Computed values

Fm-3m Pb(110) on Ama2 Sr2GeSe4(100); r²SCAN+rVV10; shortest distance across 2.95 Å; interface dipole 0.826 eV
Fm-3m Mg2Sn(111) on P3121 GeO2(10-10); r²SCAN+rVV10; shortest distance across 1.90 Å; interface dipole -1.41 eV